At the r2SCAN+rVV10 level, CsBaBi (P4/nmm) shows a magnetic moment of 0.00 μB per atom.
At the r2SCAN level, Fe3Rh4In (P4/mmm) shows a magnetic moment of 1.67 μB per atom.
At the r2SCAN level, DyZr3N2 (P-3m1) (remark: 4f moments left out) shows a magnetic moment of 0.00 μB per atom.
At the r2SCAN+U level, CoI2O8 (#40) (remark: the magnetic order is undecided) shows a magnetic moment of 0.09 μB per atom.